Computed values

With r²SCAN+rVV10, we obtain for the reaction O-H* + MoO2Cl2 → O-MoO2Cl* + HCl at a full inhibitor layer of (3-aminopropyl)triethoxysilane (bound by APTES + H* → SiC7H18NO2* + C2H6O; 1.4 per nm²), less one molecule per cell, on amorphous SiO2 with 4.1 OH per nm² (1.45 nm² cell) (remark: one patch of a glass that a learned potential made; the slab has a lower form) a H–Cl distance of the forming or breaking bond in the activated complex of 1.50 angstrom, a Mo–O distance of the forming or breaking bond in the activated complex of 2.07 angstrom, an O–H distance of the forming or breaking bond in the activated complex of 1.27 angstrom and a Mo–Cl distance of the forming or breaking bond in the activated complex of 2.76 angstrom.
With r²SCAN+rVV10, we obtain for the reaction [C6H5N]H* + MoO2Cl2 → [C6H5N]MoO2Cl* + HCl at a full inhibitor layer of aniline (bound by aniline + OH* → C6H6N* + H2O; 4.5 per nm²), less one molecule per cell, on amorphous Al2O3 with 7.2 OH per nm² (1.11 nm² cell) (remark: one patch of a glass that a learned potential made; the slab has a lower form) a H–Cl distance of the forming or breaking bond in the activated complex of 1.55 angstrom, a Mo–N distance of the forming or breaking bond in the activated complex of 2.04 angstrom, a N–H distance of the forming or breaking bond in the activated complex of 1.35 angstrom and a Mo–Cl distance of the forming or breaking bond in the activated complex of 3.72 angstrom.
Calculations on the reaction O-H* + MoO2Cl2 → O-MoO2Cl* + HCl at a full inhibitor layer of aniline (bound by aniline + OH* → C6H6N* + H2O; 3.9 per nm²), less one molecule per cell, on a-Ta2O5 (4.7 OH/nm²) (1.27 nm² supercell) with r²SCAN+rVV10 (remark: one patch of a glass that a learned potential made; the slab has a lower form) yield a H–Cl distance of the forming or breaking bond in the activated complex of 1.44 angstrom, a Mo–O distance of the forming or breaking bond in the activated complex of 2.01 angstrom, an O–H distance of the forming or breaking bond in the activated complex of 1.35 angstrom and a Mo–Cl distance of the forming or breaking bond in the activated complex of 2.69 angstrom.